Formula & Symmetry & Case & Theory & Remark & Electron affinity [eV] & expt. \\
\hline
ordered Cd0.8Zn0.2Te & No. 82 & (100) slab, d_slab = 5.1 Å & LDA & - & 3.86 & - \\
Mo3 Re2 S7 Te3 & No. 8 & two-dimensional structure, 1 monolayer & rVV10 & doubtful & 5.01 & - \\
P1 Rb1 Zn1 & No. 194 & (11-20) slab, d_slab = 6.1 Å & PBEsol & - & 2.64 & - \\
Cu2 S3 Si1 & - & (010)-oriented slab, ~11 Å thick, indexed on the ordered crystal's axes, outermost S replaced by O & HSEsol & - & 3.95 & - \\
Ag1 Se2 Y1 & No. 164 & (10-10) slab, d_slab = 13.9 Å & optB86b-vdW & - & 4.31 & - \\
Cl6 Fe1 Fr2 Na1 & No. 225 & (110) slab, d_slab = 7.3 Å & PBEsol & - & 5.24 & - \\
Ga1 In1 S1 Se2 & No. 160 & two-dimensional structure, N = 2 layers & HSE06+D3(BJ) & doubtful: the run may have ended in a false, metastable or unconverged electronic or spin state & 3.92 & - \\
CsRbIn2O2 & Cm & (010) surface, 7.1 Å film & HSE03+SOC & doubtful: the cells may differ in a second way, such as a distortion that only some of them made, so their differences needn't come from the stated change & 2.06 & - \\
Cs2ThCl6 & Fm-3m & (111) surface, 6.2 Å film & PBEsol & - & 2.13 & - \\
F2 H1 Tl1 & No. 140 & (100) slab, d_slab = 5.9 Å & LDA & - & 3.76 & - \\
HgZnSSe & R3m & (11-20) surface, 4.0 Å film & r2SCAN & - & 3.87 & - \\
Hg3 S1 Te2 & No. 119 & (100) slab, d_slab = 4.5 Å & HSE06 & - & 3.87 & - \\
Ba4SbTe2Cl & I4/mmm & (100) surface, 10.3 Å film & PBEsol & - & 2.62 & - \\
Sb2 Sr1 Zn1 & No. 139 & (100) slab, d_slab = 4.4 Å & PBEsol & - & 4.03 & - \\
InP & P42/mnm & (100) surface, 7.2 Å film & HSE06 & - & 3.75 & InP (F-43m): electron affinity 4.3 eV ((100) face, cleaned and annealed surface, UV photoemission) \\
ordered In0.8Ga0.2As0.6Sb0.4 & No. 8 & (010) slab, d_slab = 6.6 Å & N12-SX & - & 4.05 & - \\
ordered In0.2Al0.8P0.4As0.6 & No. 8 & (010) slab, d_slab = 6.0 Å & HSE06 & - & 4.79 & - \\
ordered In0.2Ga0.2Al0.6Sb & No. 160 & (11-20) slab, d_slab = 8.8 Å & PBEsol & - & 4.11 & - \\
Br1 Po1 Sb1 & No. 156 & two-dimensional structure, N = 2 layers & TASK & doubtful & 6.22 & - \\
Cl2 F2 La2 Se1 & No. 166 & two-dimensional structure, N = 2 layers & vdW-DF2 & - & 4.49 & - \\
Cd1 Co1 O1 S1 & No. 129 & (101) slab, d_slab = 10.2 Å & r2SCAN & - & 4.34 & - \\
ordered HfSe1.5Te0.5 & No. 6 & two-dimensional structure, N = 2 layers & mBEEF & doubtful & 5.14 & - \\
C2 Cs1 N5 & No. 15 & (001) slab, d_slab = 15.0 Å & HSE12 & - & 1.46 & - \\
Br2 Se2 Zr1 & No. 2 & two-dimensional structure, N = 2 layers & LDA & - & 4.74 & - \\
NiV2O6 & Amm2 & (010) surface, 10.7 Å film & PBEsol+U & - & 5.93 & - \\
Ge3Si & Pmc21 & (010) surface, 20.6 Å film, hydrogen-capped & r2SCAN & - & 3.64 & - \\
Sb2 Te5 & No. 12 & two-dimensional structure, N = 3 layers & LDA & - & 4.73 & - \\
F7 In3 Se1 & - & two-dimensional structure & r2SCAN & doubtful & 4.27 & - \\
ordered Rb0.5Li0.5Cl & No. 129 & (100) slab, d_slab = 4.7 Å & r2SCAN & - & 1.08 & - \\
In1 S1 & - & point defect Ga_In in a sheet, sublattice concentration 1/18 & r2SCAN & - & 4.43 & - \\
In2 S1 Se2 & - & point defect Te_Se (site 1 of 2) in a sheet, sublattice concentration 1/8 & HISS & - & 4.31 & - \\
monoclinic Ba2BiSbO6 & - & (010) slab, d_slab = 9.0 Å & r2SCAN & - & 3.82 & - \\